First-principles data

## wurtzite beryllia (P63mc, #186), complex formed by a vacancy on the Be sublattice and the H interstitial (V_{Be}–H_{i}), charge -1, Cs symmetry, local vibrational mode: the highest of 3, mainly a stretch of O-H
r²SCAN results
1D anharmonic fundamental frequency along this mode: 2992 cm-1
anharmonic v = 0 → 2 transition wavenumber: 5725 cm-1
anharmonic fundamental frequency with H replaced by D: 2228 cm-1
hydrogen-to-deuterium ratio of anharmonic vibrational wavenumbers: 1.343
relative anharmonic shift from the harmonic wavenumber: -7.4 %

## zinc-blende AlAs (F-43m), Te on As's site next to interstitial H, charge 0, C3v symmetry, local vibrational mode: the highest of 2, mainly a stretch of Al-H
r²SCAN results
remark: the neighbours' giving way would lower it by roughly 3%
1D anharmonic fundamental frequency along this mode: 1505 cm-1
anharmonic v = 0 → 2 transition wavenumber: 2966 cm-1
anharmonic fundamental frequency with H replaced by D: 1086 cm-1
hydrogen-to-deuterium ratio of anharmonic vibrational wavenumbers: 1.386
relative anharmonic shift from the harmonic wavenumber: -3.2 %